Calculated properties

* Al₃Ga₂AuMg₃ (P6̄2m): r²SCAN, for the best-conducting or the mean polarisation (remark: above a zero of ε1 at 2.52 eV that is too damped to count) ħω_p of the lowest plasmon (most conductive polarisation or polarisation average) 14.62 eV
* ZnSrSi (P6₃/mmc): r²SCAN, for the best-conducting or the mean polarisation (remark: above a zero of ε1 at 0.56 eV that is too damped to count) ħω_p of the lowest plasmon (most conductive polarisation or polarisation average) 12.08 eV
* Pd₂Li₂Sb (R3̄m), wavelength: 633, thickness: 10: PBE, for the best-conducting or the mean polarisation ħω_p of the lowest plasmon (most conductive polarisation or polarisation average) 13.25 eV
* LuTe3 (Cmcm), wavelength: 633, thickness: 10: r²SCAN, for the best-conducting or the mean polarisation ħω_p of the lowest plasmon (most conductive polarisation or polarisation average) 17.40 eV
* LiTl3Bi (I4mm): r²SCAN+rVV10, for the best-conducting or the mean polarisation ħω_p of the lowest plasmon (most conductive polarisation or polarisation average) 10.72 eV
* Cd₄AuKAs₂ (R3̄m), wavelength: 633, thickness: 10: r²SCAN, for the best-conducting or the mean polarisation ħω_p of the lowest plasmon (most conductive polarisation or polarisation average) 9.01 eV, photon energy at which the imaginary part of the interband dielectric function reaches 1 (highest-conductivity polarization or polarization average) 0.50 eV
* Na2PdSn3 (P4/mmm): r²SCAN+rVV10, for the best-conducting or the mean polarisation ħω_p of the lowest plasmon (most conductive polarisation or polarisation average) 12.12 eV
* Nb₂KO₅ (I4₁/amd): r²SCAN, for the best-conducting or the mean polarisation ħω_p of the lowest plasmon (most conductive polarisation or polarisation average) 1.55 eV
* In₃Zr (I4/mmm): r²SCAN, for the best-conducting or the mean polarisation ħω_p of the lowest plasmon (most conductive polarisation or polarisation average) 12.91 eV
* GaMg (Pmma): r²SCAN, for the best-conducting or the mean polarisation ħω_p of the lowest plasmon (most conductive polarisation or polarisation average) 13.60 eV
* NiZr₃O (Cmcm): r²SCAN, for the best-conducting or the mean polarisation ħω_p of the lowest plasmon (most conductive polarisation or polarisation average) 15.37 eV
* CuLaSb₂ (P4/nmm), wavelength: 633, thickness: 10: PBEsol, for the best-conducting or the mean polarisation ħω_p of the lowest plasmon (most conductive polarisation or polarisation average) 14.18 eV
* AuCd-type PtMo: r²SCAN, for the best-conducting or the mean polarisation ħω_p of the lowest plasmon (most conductive polarisation or polarisation average) 12.81 eV
* YTeSe (P4/nmm): r²SCAN, for the best-conducting or the mean polarisation ħω_p of the lowest plasmon (most conductive polarisation or polarisation average) 2.11 eV
* Nb2SnC MAX phase (P63/mmc): r²SCAN, for the best-conducting or the mean polarisation ħω_p of the lowest plasmon (most conductive polarisation or polarisation average) 18.49 eV
* NiAs-type titanium monosulphide: r²SCAN+rVV10, for the best-conducting or the mean polarisation ħω_p of the lowest plasmon (most conductive polarisation or polarisation average) 21.97 eV